ScHf2N3 in P-3m1 / HSE06 / bulk modulus: 260 GPa
Cs3H2F in Immm / SevenNet-l3i5 (machine-learned potential) / shear modulus (Hill average): 4.23 GPa / Young's modulus (Hill average): 9.98 GPa / Poisson's ratio (Hill average): 0.180 / longitudinal speed of sound in a polycrystal: 1.760 km/s / transverse speed of sound in a polycrystal: 1.099 km/s / elastic Debye temperature: 112.2 K